Calculated properties

formula & space group & case & theory & remark & energy of substitution [eV] \\
\hline
AlIn₃NSb₃ & R3m & silicon replacing nitrogen, (0001) biaxial strain ε_∥ = +1.2% (ordered-cell indexing), 1 of 4 sublattice sites & RPBE & doubtful: it includes the strain energy of another functional's geometry & -0.03 \\
La2Pt3AuSi4 & C2 & Ge substituting for Si (site 1 of 2), 1 in 12 & PBEsol & - & 0.40 \\
Si9Ge3N16 & P1 & O substituting for N (site 3 of 16), 1 in 16 & r2SCAN+D3(BJ) & doubtful: it includes the strain energy of another functional's geometry & 1.29 \\
B3 ZnO & - & gallium replacing zinc, 1 in every 16 substituted & PBEsol & doubtful & -0.57 \\
Ge₂Si₃ & C2/m & antimony replacing germanium (next to 4 Ge), 1 in every 12 substituted & MACE-MPA-0 (machine-learned potential) & - & 0.59 \\
BaNiSe2 & R-3m & Sb substituting for Se, 1 in 16 & PET-OMat-S (machine-learned potential) & - & 0.92 \\
Mg2Pb & Fm-3m & Cu substituting for Mg, 1 in 16 & BLYP & doubtful: it includes the strain energy of another functional's geometry & 1.03 \\
ZrTiSe₃Te & Pm & hafnium replacing titanium, 1 in every 4 substituted & SevenNet-0 (machine-learned potential) & doubtful: it includes the strain energy of another functional's geometry & -0.58 \\
Nb₂AsP & P1 & hafnium replacing niobium (site 2 of 4), 1 in every 12 substituted & LDA & doubtful: it includes the strain energy of another functional's geometry & -0.25 \\
LaAl2Ge2 & P-3m1 & Ba substituting for La, 1 in 6 & PBE & - & 0.64 \\
GeSi7 & P21/m & Ga substituting for Si (site 4 of 7), 1 in 28 & PBEsol & - & 0.66 \\
Mn₆Ni₁₆P₇ & Fm-3m & chlorine replacing phosphorus (site 1 of 2), 1 in every 7 substituted & LDA & doubtful: it includes the strain energy of another functional's geometry & 3.48 \\
Zr₂InN & P6₃/mmc & hafnium replacing zirconium, 1 in every 16 substituted & r2SCAN & - & 0.12 \\
Ga₄Al₄As₃Sb₅ & P1 & phosphorus replacing antimony (site 5 of 5), 1 in every 10 substituted & SevenNet-0+D3(BJ) (machine-learned potential) & - & -0.72 \\
Sc₂PBr₃ & P4/mmm & tellurium replacing phosphorus, 1 in every 4 substituted & PET-OMAD-S (machine-learned potential) & - & -0.97 \\
MgYAg & P31m & zirconium replacing yttrium, 1 in every 9 substituted & SevenNet-0 (machine-learned potential) & - & 0.83 \\